First-principles data

## amorphous InGaZnO4 (cooled at 270 K/ps), Zn atom (bonded to 6 O; to 4 O without the defect; 3.49 Å from the defect) at an O vacancy (charge 0; the missing O was bonded to 1 In, 1 Ga and 2 Zn; nearest metals In at 1.6 Å, Zn at 1.8 Å, Ga at 2.3 Å, Zn at 2.8 Å and Ga at 3.4 Å)
LAK on r²SCAN geometries results
remark: such values missed their lab check; a learned potential made the glass
⁶⁷Zn quadrupole coupling constant (C_Q): -22.7 MHz